Calculated properties

Compound, Space group, System, Functional, Result
Al2BP3, I-4m2, strained +4.5% in shear between [110] and [001], DFT-r2SCAN, energy relative to the unstrained cell 8.602 meV/atom; shear stress 3.522 GPa
ZrTi5O3, P31m, -, DFT-PBEsol, lattice constant a 5.215 Å; lattice constant c 4.805 Å; density 5.554 g/cm³; mean distance to the nearest neighbour 2.097 Å
BaMoSe4, I41/a, -, DFT-r2SCAN, calculated band gap 0.80 eV
Ba2AlTaO6, Fm-3m, -, DFT-PBEsol, volume 12.5 Å³ per atom
C3Ge3Si2, Pmm2, -, optPBE-vdW, density of states within about 0.2 eV of the Fermi level 0.132 states/eV per atom
Cd2Mg3STe4, R3m, -, DFT-r2SCAN, calculated band gap 1.19 eV
NbCo4Al, F-43m, "ε_[001] = -1.5%, uniaxial", DFT-HSE06, calculated band gap 0.00 eV
RbLiZnS2, C2/c, -, PET-OMat-S (machine-learned potential), formation energy -1.11 eV per atom